Calculated properties

Calculations on RuSn in Pm-3m, cubic with GGA-PBEsol yield a bulk modulus K of 193 GPa.
With GGA-PBEsol, we obtain for Tl2CdZnF6 in Fm-3m, cubic a mean atomic volume of 15.3 Å^3/atom.
Calculations on Ba2IrCu in R3m, rhombohedral with optPBE-vdW (remark: without LO-TO splitting) yield a top zone-centre optical mode of 177 cm⁻¹.
With MACE-MPA-0+D3(BJ) (machine-learned potential), we obtain for Mg2Ga2O5 in R3m a bulk modulus K of 157 GPa.